SrFeF5 (P21/c) was studied in hybrid DFT (HSE06), where its calculated Eg (direct) equals 5.10 eV.
Within r²SCAN+U, Mg2MnO3 (P-3m1) is found to have a calculated Eg (direct) of 3.28 eV.